| Formula | Case | Functional | Remark | Result |
|---|---|---|---|---|
| amorphous 3:2:1 indium-gallium-zinc oxide | O atom (bonded to 3 In and 1 Zn; 2.73 Å from the defect) at an O vacancy (charge 0; the missing O was bonded to 3 In and 1 Ga; nearest metals Ga at 1.4 Å, In at 1.8 Å, In at 2.3 Å, In at 2.9 Å and Ga at 3.7 Å) | r²SCAN | such values missed their lab check; a learned potential made the glass; the structure isn't a minimum in HSE06 | ¹⁷O C_Q 4.03 MHz; electric-field-gradient (EFG) asymmetry η 0.56 |
| amorphous InGaZnO4 (cooled at 3 K/ps) | O atom (bonded to 1 Ga and 3 Zn; 3.06 Å from the defect) at an O vacancy (charge 0; the missing O was bonded to 2 In and 1 Zn; nearest metals Zn at 1.6 Å, In at 1.9 Å, In at 1.9 Å, Ga at 3.3 Å and Zn at 3.6 Å) | HSE06 on r²SCAN geometries | such values missed their lab check; a learned potential made the glass | ¹⁷O C_Q -3.00 MHz |
| amorphous In-Ga-Zn oxide (In:Ga:Zn = 5:1:3) | O atom (bonded to 3 In and 1 Zn at 2.17 to 2.38 Å), defect-free, quenched sample 1 | HSE06 on r²SCAN geometries | such values missed their lab check; a learned potential made the glass | ¹⁷O C_Q -2.71 MHz |
| a-GaZnO (Ga:Zn = 5:1) | O atom (bonded to 3 Ga; 3.54 Å from the defect) at an O vacancy holding one H (charge -1; as H on metal; the missing O was bonded to 3 Ga; nearest metals Ga at 1.5 Å, Ga at 1.7 Å, Ga at 2.1 Å, Ga at 3.2 Å and Ga at 3.4 Å) | LAK on r²SCAN geometries | such values missed their lab check; a learned potential made the glass; metals trap two of the electrons, and in HSE06 such forms are almost never as stable as charge +1 | ¹⁷O C_Q 6.00 MHz |
| amorphous 2:2:1 indium-gallium-zinc oxide | O atom (bonded to 3 In and 1 Zn at 2.00 to 2.37 Å), non-defective cell, melt-quench realization 7 | r²SCAN | such values missed their lab check; a learned potential made the glass | ¹⁷O C_Q -1.50 MHz; electric-field-gradient (EFG) asymmetry η 0.26 |
| amorphous 1:1:4 indium-gallium-zinc oxide | O atom (bonded to 1 In, 1 Ga and 2 Zn; 3.93 Å from the defect) at interstitial H (charge +1; as a hydroxyl; nearest metals Zn at 2.4 Å, Ga at 2.5 Å, Zn at 2.7 Å, Zn at 2.7 Å and Zn at 2.7 Å) | r²SCAN | such values missed their lab check; a learned potential made the glass; includes a lasting rearrangement of the glass | ¹⁷O C_Q 3.56 MHz; electric-field-gradient (EFG) asymmetry η 0.64 |
| amorphous In-Zn oxide (In:Zn = 1:2) | O atom (bonded to 2 In and 2 Zn at 1.98 to 2.52 Å), defect-free, quenched sample 1 | r²SCAN | such values missed their lab check; a learned potential made the glass | ¹⁷O C_Q 2.93 MHz; electric-field-gradient (EFG) asymmetry η 0.25 |
| amorphous Ga2O3 | O atom (bonded to 3 Ga at 1.88 to 2.02 Å), defect-free, quenched sample 1 | r²SCAN with semicore states | such values missed their lab check; a learned potential made the glass | ¹⁷O C_Q 4.56 MHz |
| amorphous In-Zn oxide (In:Zn = 1:1) | O atom (bonded to 2 In and 2 Zn; 2.83 Å from the defect) at an O vacancy holding one H (charge +1; as H on metal; the missing O was bonded to 3 In and 1 Zn; nearest metals In at 2.0 Å, In at 2.3 Å, In at 2.5 Å, Zn at 2.6 Å and Zn at 2.6 Å) | LAK on r²SCAN geometries | such values missed their lab check; a learned potential made the glass | ¹⁷O C_Q -2.19 MHz |
| amorphous 4:2:3 indium-gallium-zinc oxide | O atom (bonded to 1 In and 2 Ga at 1.83 to 2.15 Å), non-defective cell, melt-quench realization 1 | HSE06 on r²SCAN geometries | such values missed their lab check; a learned potential made the glass | ¹⁷O C_Q -3.07 MHz |
| amorphous 3:1:2 indium-gallium-zinc oxide | O atom (bonded to 4 In; 3.84 Å from the defect) at interstitial H (charge -1; as H on metal; nearest metals Zn at 1.6 Å, Zn at 1.7 Å, Ga at 3.1 Å, In at 3.3 Å and In at 3.3 Å) | r²SCAN | such values missed their lab check; a learned potential made the glass; usually not the lowest form at this charge; the sign means little, as η is near 1 | ¹⁷O C_Q 2.03 MHz; electric-field-gradient (EFG) asymmetry η 0.93 |
| amorphous 1:2:1 indium-gallium-zinc oxide | O atom (bonded to 2 In, 1 Ga and 1 Zn; 2.99 Å from the defect) at an O vacancy holding two H (charge +2; as one H on metal and a hydroxyl; the missing O was bonded to 2 In, 1 Ga and 1 Zn; nearest metals Zn at 2.0 Å, Ga at 2.1 Å, In at 2.5 Å, In at 2.9 Å and Ga at 3.2 Å) | r²SCAN | such values missed their lab check; a learned potential made the glass | ¹⁷O C_Q 2.15 MHz; electric-field-gradient (EFG) asymmetry η 0.47 |
| amorphous In-Ga oxide (In:Ga = 2:1) | O atom (bonded to 2 In and 1 Ga; 1.62 Å from the defect) at interstitial H (charge -1; as a hydroxyl; nearest metals Ga at 2.4 Å, In at 2.7 Å, In at 2.8 Å, In at 2.8 Å and In at 3.2 Å) | LAK on r²SCAN geometries | such values missed their lab check; a learned potential made the glass; it may ionize in a larger cell; metals trap two of the electrons, and in HSE06 such forms are almost never as stable as charge +1 | ¹⁷O C_Q 2.08 MHz |
| amorphous In-Ga-Zn oxide (In:Ga:Zn = 2:1:2) | O atom (bonded to 3 In and 1 Zn; 3.47 Å from the defect) at an O vacancy holding one H (charge -1; as H on metal; the missing O was bonded to 1 In, 1 Ga and 2 Zn; nearest metals Ga at 1.5 Å, In at 1.9 Å, Zn at 2.2 Å, In at 3.0 Å and In at 3.6 Å) | r²SCAN | such values missed their lab check; a learned potential made the glass; metals trap two of the electrons, and in HSE06 such forms are almost never as stable as charge +1 | ¹⁷O C_Q -2.06 MHz; electric-field-gradient (EFG) asymmetry η 0.31 |
| amorphous 1:1:2 indium-gallium-zinc oxide | O atom (bonded to 1 In and 3 Zn; 3.87 Å from the defect) at interstitial H (charge -1; as a hydroxyl; nearest metals Zn at 2.6 Å, Zn at 2.6 Å, Ga at 2.6 Å, Ga at 2.6 Å and In at 2.9 Å) | HSE06 on r²SCAN geometries | such values missed their lab check; a learned potential made the glass; metals trap two of the electrons, and in HSE06 such forms are almost never as stable as charge +1; includes a lasting rearrangement of the glass | ¹⁷O C_Q -3.69 MHz |
| amorphous In-Ga-Zn oxide (In:Ga:Zn = 5:1:6) | O atom (bonded to 2 In and 2 Zn; 3.66 Å from the defect) at an O vacancy holding one H (charge +1; as H on metal; the missing O was bonded to 2 In and 2 Zn; nearest metals Zn at 2.0 Å, In at 2.3 Å, Zn at 2.4 Å, In at 2.5 Å and Zn at 2.9 Å) | LAK on r²SCAN geometries | such values missed their lab check; a learned potential made the glass | ¹⁷O C_Q 1.52 MHz |
| a-InGaO (In:Ga = 3:1) | O atom (bonded to 3 In and 1 Ga at 1.81 to 2.52 Å), non-defective cell, melt-quench realization 2 | HSE06 on r²SCAN geometries | such values missed their lab check; a learned potential made the glass | ¹⁷O C_Q -3.14 MHz |
| amorphous In-Ga-Zn oxide (In:Ga:Zn = 1:3:6) | O atom (bonded to 2 Ga and 2 Zn at 1.89 to 2.15 Å), defect-free, quenched sample 1 | HSE06 on r²SCAN geometries | such values missed their lab check; a learned potential made the glass | ¹⁷O C_Q -2.18 MHz |
| amorphous 3:1:1 indium-gallium-zinc oxide | O atom (bonded to 2 In and 1 Ga; 3.28 Å from the defect) at an O vacancy holding one H (charge -1; as H on metal; the missing O was bonded to 2 In and 2 Zn; nearest metals Ga at 1.6 Å, In at 1.6 Å, Zn at 2.1 Å, Ga at 3.2 Å and Zn at 3.4 Å) | r²SCAN | such values missed their lab check; a learned potential made the glass; it may ionize in a larger cell; metals trap two of the electrons, and in HSE06 such forms are almost never as stable as charge +1 | ¹⁷O C_Q 2.21 MHz; electric-field-gradient (EFG) asymmetry η 0.17 |
| amorphous 4:1:1 indium-gallium-zinc oxide | O atom (bonded to 2 In and 1 Ga; 3.20 Å from the defect) at interstitial H (charge -1; as H on metal; nearest metals In at 1.9 Å, In at 2.0 Å, Ga at 2.8 Å, In at 3.0 Å and In at 3.1 Å) | r²SCAN | such values missed their lab check; a learned potential made the glass; usually not the lowest form at this charge | ¹⁷O C_Q 5.21 MHz; electric-field-gradient (EFG) asymmetry η 0.07 |
| a-GaZnO (Ga:Zn = 2:1) | O atom (bonded to 2 Ga and 1 Zn; 2.46 Å from the defect) at interstitial H (charge -1; as H on metal; nearest metals Ga at 1.7 Å, Ga at 1.8 Å, Ga at 3.2 Å, Ga at 3.3 Å and Ga at 3.6 Å) | r²SCAN | such values missed their lab check; a learned potential made the glass; usually not the lowest form at this charge; includes a lasting rearrangement of the glass | ¹⁷O C_Q 4.77 MHz; electric-field-gradient (EFG) asymmetry η 0.69 |
| amorphous In-Ga oxide (In:Ga = 1:5) | O atom (bonded to 3 Ga; to 1 In and 2 Ga without the defect; 2.67 Å from the defect) at an O vacancy holding one H (charge -1; as H on metal; the missing O was bonded to 3 Ga; nearest metals Ga at 1.8 Å, Ga at 1.9 Å, Ga at 2.2 Å, Ga at 3.3 Å and Ga at 3.9 Å) | LAK on r²SCAN geometries | such values missed their lab check; a learned potential made the glass; metals trap two of the electrons, and in HSE06 such forms are almost never as stable as charge +1 | ¹⁷O C_Q 5.06 MHz |
| amorphous In2O3 | O atom (bonded to 4 In; 2.56 Å from the defect) at an O vacancy holding two H (charge +2; as one H on metal and a hydroxyl; the missing O was bonded to 4 In; nearest metals In at 2.1 Å, In at 2.5 Å, In at 2.8 Å, In at 2.9 Å and In at 3.5 Å) | LAK on r²SCAN geometries | such values missed their lab check; a learned potential made the glass | ¹⁷O C_Q 3.28 MHz |
| amorphous In-Ga oxide (In:Ga = 1:1) | O atom (bonded to 3 In and 1 Ga; 2.71 Å from the defect) at an O vacancy holding one H (charge -1; as H on metal; the missing O was bonded to 3 In; nearest metals In at 1.7 Å, In at 1.9 Å, In at 2.4 Å, Ga at 3.4 Å and In at 3.4 Å) | LAK on r²SCAN geometries | such values missed their lab check; a learned potential made the glass; metals trap two of the electrons, and in HSE06 such forms are almost never as stable as charge +1 | ¹⁷O C_Q -2.46 MHz |
| a-GaZnO (Ga:Zn = 1:1) | O atom (bonded to 1 Ga and 3 Zn; 3.01 Å from the defect) at interstitial H (charge +1; as a hydroxyl; nearest metals Ga at 2.2 Å, Zn at 2.4 Å, Zn at 2.5 Å, Zn at 2.6 Å and Ga at 2.7 Å) | HSE06 on r²SCAN geometries | such values missed their lab check; a learned potential made the glass | ¹⁷O C_Q 2.49 MHz |
| amorphous 2:1:1 indium-gallium-zinc oxide | O atom (bonded to 1 In, 1 Ga and 1 Zn; 2.86 Å from the defect) at an O vacancy (charge 0; the missing O was bonded to 2 Ga and 1 Zn; nearest metals Ga at 1.4 Å, Ga at 1.5 Å, Zn at 2.1 Å, Ga at 2.8 Å and Ga at 3.7 Å) | r²SCAN | such values missed their lab check; a learned potential made the glass | ¹⁷O C_Q 4.26 MHz; electric-field-gradient (EFG) asymmetry η 0.63 |
| amorphous In-Zn oxide (In:Zn = 1:3) | O atom (bonded to 2 In and 2 Zn at 2.01 to 2.13 Å), defect-free, quenched sample 3 | LAK on r²SCAN geometries | such values missed their lab check; a learned potential made the glass | ¹⁷O C_Q 2.79 MHz |
| a-InZnO (In:Zn = 1:5) | O atom (bonded to 4 Zn; 3.27 Å from the defect) (the higher in coupling of 2 such) at an O vacancy (charge +2; the missing O was bonded to 4 Zn; nearest metals Zn at 1.9 Å, Zn at 2.3 Å, Zn at 2.3 Å, Zn at 2.6 Å and Zn at 3.1 Å) | r²SCAN | such values missed their lab check; a learned potential made the glass | ¹⁷O C_Q -1.46 MHz; electric-field-gradient (EFG) asymmetry η 0.74 |
| amorphous Ga-Zn oxide (Ga:Zn = 1:5) | O atom (bonded to 1 Ga and 3 Zn; 3.13 Å from the defect) at interstitial H (charge -1; as a hydroxyl; nearest metals Zn at 2.5 Å, Zn at 2.5 Å, Zn at 2.6 Å, Zn at 2.6 Å and Zn at 3.1 Å) | r²SCAN | such values missed their lab check; a learned potential made the glass; metals trap two of the electrons, and in HSE06 such forms are almost never as stable as charge +1; includes a lasting rearrangement of the glass | ¹⁷O C_Q -2.60 MHz; electric-field-gradient (EFG) asymmetry η 0.39 |
| amorphous In-Ga-Zn oxide (In:Ga:Zn = 1:4:1) | O atom (bonded to 2 Ga and 1 Zn at 1.88 to 1.91 Å), defect-free, quenched sample 2 | r²SCAN with semicore states | such values missed their lab check; a learned potential made the glass | ¹⁷O C_Q 6.20 MHz |